Crystal & Space group & Theory & Density of states within about 0.2 eV of the Fermi level [states/eV per atom] \\
\hline
Ru2Ni & Cmcm & BLYP & 1.111 \\